First-principles data

LDA run on ZnMoO4 in P2/c, Ag substituting for Zn, 1 in 4 (remark: doubtful: it includes the strain energy of another functional's geometry) finished: substitution energy E_sub = 3.61 eV